Crystal; Case; Method; Remark; Vacuum level step across the film (positive-polarization side minus negative-polarization side) [eV]
free-standing (011) slab of polar orthorhombic (Pca21) Hf₀.₅Zr₀.₅O₂ with 6 cation layers; [001] polar axis, Hf and Zr on alternating atomic planes, coverage per 37 Å² of 1 OH⁻ (positive face) and 1 H⁺ (negative face); LDA on r²SCAN+rVV10 geometries; "not checked against measurements; sensitive to the arrangement of H"; 0.93
free-standing (001) slab of polar orthorhombic (Pca21) HfO₂ with 6 cation layers; biaxially strained by -3%, positive and negative faces capped with OH⁻ and H⁺ respectively, 1 of each per 25 Å² cell, polar axis [001]; LDA on r²SCAN+rVV10 geometries; "not checked against measurements; sensitive to the arrangement of H"; -0.58